Computed values

monoclinic Sr2InSn in P21/m, (100) face, film 6.2 angstroms in thickness by MACE-MPA-0 (machine-learned potential) → surface energy 0.53 J/m²
monoclinic SrAgBiSe3 in P21/m, (010) face, film 10.4 angstroms in thickness by r2SCAN → surface energy 0.47 J/m²
tetragonal MnPd3Al4 in P4/mmm, (110) face, film 10.5 angstroms in thickness by PBEsol → surface energy 1.55 J/m²
TiNiAl2 in Cmcm, (001) surface, 12.5 Å film by MEAM (force field) → surface energy 1.90 J/m²
orthorhombic Fe3Al2 in Fdd2, (010) face, film 9.2 angstroms in thickness by MEAM (force field) → surface energy 1.85 J/m²
orthorhombic PdAu3In in Cmcm, (010) face, film 10.7 angstroms in thickness by r2SCAN → surface energy 1.03 J/m²
tetragonal Ti2Al3 in P4/m, (110) face, film 4.4 angstroms in thickness by HSE06 (remark: doubtful: it includes the strain energy of another functional's geometry) → surface energy 2.34 J/m²
Cd5SeTe4 in Imm2, (010) surface, 11.3 Å film by r2SCAN → surface energy 0.29 J/m²
hexagonal GdCuGe in P63/mmc, (11-20) face, film 8.4 angstroms in thickness by r2SCAN → surface energy 1.56 J/m²
tetragonal Si2C in I-4m2, (100) face, film 6.5 angstroms in thickness by PBEsol → surface energy 1.57 J/m²
La2CuAl6Si4 in R-3m, (10-11) surface, 7.2 Å film by PBEsol → surface energy 1.25 J/m²
tetragonal TaCo4Ga3 in I4/mmm, (100) face, film 10.2 angstroms in thickness by r2SCAN → surface energy 1.96 J/m²
monoclinic Zr8CN2 in C2/m, (010) face, film 3.8 angstroms in thickness by HSE06 (remark: doubtful: it includes the strain energy of another functional's geometry) → surface energy 2.03 J/m²
trigonal CsNa2Bi in P-3m1, (10-10) face, film 9.7 angstroms in thickness by r²SCAN+SOC (remark: doubtful: it includes the strain energy of another functional's geometry) → surface energy 0.28 J/m²
rhombohedral PtAg2Cu4 in R3m, (11-20) face, film 4.1 angstroms in thickness by HISS (remark: doubtful: it includes the strain energy of another functional's geometry) → surface energy 1.37 J/m²
Pb2Sn4S3Se3 in P-3m1, (10-10) surface, 10.8 Å film by r2SCAN → surface energy 0.26 J/m²
monoclinic AuGaS2 in Cc, (010) face, film 4.2 angstroms in thickness by r²SCAN+D3(BJ)-ATM+SOC (remark: doubtful: it includes the strain energy of another functional's geometry) → surface energy 0.13 J/m²
orthorhombic RuIn3 in Pnma, (100) face, film 10.9 angstroms in thickness by HSE06 (remark: doubtful: it includes the strain energy of another functional's geometry) → surface energy 1.30 J/m²
tetragonal Sc3PdNi2 in P4/mmm, (110) face, film 6.7 angstroms in thickness by PET-OMat-S (machine-learned potential) → surface energy 1.18 J/m²
Mg2V2O7 in C2/m, (110) surface, 10.1 Å film by PBEsol → surface energy 0.62 J/m²
cubic Cr4SnS8 in F-43m, (001) face, film 5.0 angstroms in thickness by HSE06 (remark: doubtful: it includes the strain energy of another functional's geometry) → surface energy 0.34 J/m²
YNi2CuGa4 in R-3m, (11-20) surface, 8.1 Å film by vdW-DF2 (remark: doubtful: it includes the strain energy of another functional's geometry) → surface energy 0.62 J/m²
tetragonal FeZn in P4/mmm, (110) face, film 10.7 angstroms in thickness by PET-OMat-S (machine-learned potential) → surface energy 1.61 J/m²
orthorhombic Sc2ZnN in Cmcm, (110) face, film 9.3 angstroms in thickness by HSE12s (remark: doubtful: it includes the strain energy of another functional's geometry) → surface energy 1.82 J/m²
tetragonal BaCuSe2 in P4/nmm, (001) face, film 9.4 angstroms in thickness by r²SCAN+SOC → surface energy 0.29 J/m²
Y4Ag2InGa in R-3m, (11-20) surface, 5.1 Å film by LDA (remark: doubtful: it includes the strain energy of another functional's geometry) → surface energy 1.23 J/m²
orthorhombic Mg2SiO4 in Fddd, (010) face, film 11.6 angstroms in thickness by MACE-MPA-0+D3(BJ) (machine-learned potential) → surface energy 1.17 J/m²
trigonal Pt2Ag in P-3m1, (10-10) face, film 11.9 angstroms in thickness by PBEsol → surface energy 1.81 J/m²
orthorhombic K2PdTe2 in Immm, (100) face, film 10.0 angstroms in thickness by HISS (remark: doubtful: it includes the strain energy of another functional's geometry) → surface energy 0.63 J/m²
rhombohedral Nb3N2 in R-3c, (10-11) face, film 8.7 angstroms in thickness by r2SCAN → surface energy 2.47 J/m²
trigonal Zr2Pd4ZnAl in P-3m1, (10-10) face, film 3.7 angstroms in thickness by PET-OMat-S (machine-learned potential) → surface energy 1.91 J/m²
LaSc2Al3 in P4/mmm, (110) surface, 9.8 Å film by LDA (remark: doubtful: it includes the strain energy of another functional's geometry) → surface energy 1.28 J/m²